S8 Sn3 V1 (space group R-3m, No. 166) by r2SCAN meta-GGA => length of lattice vector a 7.374 angstrom, unit-cell parameter c 17.35 angstrom
6R-TaSe2 (space group R3m), N substituting for Se (site 3 of 4), 1 in 16 by r²SCAN+D3(BJ) => length of lattice vector a 3.435 angstrom, unit-cell parameter c 38.07 angstrom, doped-site bond distance d$_{avg}$, averaged over the 3 nearest neighbours 2.020 angstrom, change in average atomic volume -1.218 %
ordered TaWS$_{3.5}$Se$_{0.5}$ (space group Cm, No. 8), Sb$_{S}$ (site 7 of 7), 1-in-21 replacement by r²SCAN+D3(BJ) => length of lattice vector a 15.60 angstrom, length of lattice vector b 3.263 angstrom, unit-cell parameter c 11.30 angstrom, doped-site bond distance d$_{avg}$, averaged over the 3 nearest neighbours 2.807 angstrom, change in average atomic volume 1.564 %
Be1 Cu2 Sn1 Te4 (space group I-4, No. 82), S$_{Te}$, 1-in-16 replacement by r2SCAN meta-GGA => length of lattice vector a 5.987 angstrom, unit-cell parameter c 11.81 angstrom, doped-site bond distance d$_{avg}$, averaged over the 4 nearest neighbours 2.334 angstrom, change in average atomic volume -2.261 %
CsCl-type BeTi, Zr$_{Ti}$, 1-in-32 replacement by r2SCAN meta-GGA => length of lattice vector a 2.935 angstrom, doped-site bond distance d$_{avg}$, averaged over the 8 nearest neighbours 2.602 angstrom, change in average atomic volume 0.843 %
Al1 Cu1 Mg3 Pd1 Y3 (space group P3, No. 143) by r2SCAN meta-GGA => length of lattice vector a 7.559 angstrom, unit-cell parameter c 4.046 angstrom
Cl6 Cs1 Tc1 (space group R-3m, No. 166) by r2SCAN meta-GGA => length of lattice vector a 6.710 angstrom, unit-cell parameter c 18.41 angstrom
Al2 Ga1 Sb3 (space group P2, No. 3), Pb$_{Ga}$, 1-in-4 replacement by r2SCAN meta-GGA => length of lattice vector a 6.230 angstrom, length of lattice vector b 6.230 angstrom, unit-cell parameter c 9.835 angstrom, doped-site bond distance d$_{avg}$, averaged over the 4 nearest neighbours 2.943 angstrom, change in average atomic volume 3.147 %
Mn13 Si3 (space group Pm-3m, No. 221) by r2SCAN meta-GGA (remark: doubtful) => length of lattice vector a 5.713 angstrom
C4 Mo3 Ta3 (space group P4mm, No. 99) by r2SCAN meta-GGA => length of lattice vector a 3.117 angstrom, unit-cell parameter c 12.55 angstrom, ρ$_{calc}$ 11.96 g cm⁻³, average nearest-neighbor distance ⟨d$_{NN}$⟩ 2.112 angstrom, minimum distance between any two atoms 2.052 angstrom
ordered MgGa$_{4.5}$Al$_{0.5}$ (space group P4/mmm, No. 123) by r2SCAN meta-GGA => length of lattice vector a 4.088 angstrom, unit-cell parameter c 12.57 angstrom
C1 N2 Zr3 (space group P-6m2, No. 187), P$_{C}$, 1-in-6 replacement by r2SCAN meta-GGA => length of lattice vector a 3.243 angstrom, unit-cell parameter c 16.72 angstrom, doped-site bond distance d$_{avg}$, averaged over the 6 nearest neighbours 2.468 angstrom, change in average atomic volume 2.170 %
HfFeB4 (space group Cmmm), S substituting for B (site 2 of 3), 1 in 16 by r2SCAN meta-GGA => length of lattice vector a 7.206 angstrom, length of lattice vector b 9.074 angstrom, unit-cell parameter c 3.258 angstrom, doped-site bond distance d$_{avg}$, averaged over the 3 nearest neighbours 1.877 angstrom, change in average atomic volume 3.775 %
Mn6Co5Ge (space group Cmmm) by DFT (PBEsol) => length of lattice vector a 4.019 angstrom, length of lattice vector b 12.07 angstrom, unit-cell parameter c 5.700 angstrom, ρ$_{calc}$ 8.372 g cm⁻³, average nearest-neighbor distance ⟨d$_{NN}$⟩ 2.441 angstrom, minimum distance between any two atoms 2.431 angstrom
Au7 Ca3 Pd2 (space group C2/m, No. 12) by r2SCAN meta-GGA => length of lattice vector a 9.568 angstrom, length of lattice vector b 5.527 angstrom, unit-cell parameter c 9.738 angstrom, ρ$_{calc}$ 11.68 g cm⁻³, average nearest-neighbor distance ⟨d$_{NN}$⟩ 2.860 angstrom, cell angle beta (conventional cell) 109.1 °
CaYPd5Ge2 (space group P4/mmm), As substituting for Ge, 1 in 8 by r2SCAN meta-GGA => length of lattice vector a 4.234 angstrom, unit-cell parameter c 8.916 angstrom, doped-site bond distance d$_{avg}$, averaged over the 5 nearest neighbours 2.476 angstrom, change in average atomic volume -0.051 %